Simulation summary

r2SCAN on HSE06 geometries gives a Sc substitutional on Ga adjacent to a N vacancy in wurtzite gallium nitride [P63mc] (charge -1, spin 1, about Cs symmetry, nucleus: Ga with 3 N at 1.99 to 2.01 Å, 2.89 Å from the atom with the most spin, mean of 2 alike) (remark: the ground state is unsure) a ⁶⁹Ga quadrupolar coupling constant CQ of -12.3 MHz and a net unpaired spin inside the atomic Voronoi polyhedron of 0.264 electrons. HSE06//r2SCAN+rVV10 predicts that the removal of one surface atom as SiS(g) on hexagonal 4H-SiC(11-20), initially bare, with S adsorbed at 14.9 per nm² (surface unit cell of 1.07 nm²) (remark: not checked against measurements; a rebuilt layer, which a real surface needn't reach; an upper bound) has an energy required for removal at the least strongly held site found, any ligands being taken from the surface of 4.57 eV.